Calculated properties

PBE run on ZrTiC2 (P4/mmm) finished: basal-plane ρλ = 27.98 10⁻¹⁶ Ω m², c-axis resistivity–mean free path product = 25.61 10⁻¹⁶ Ω m²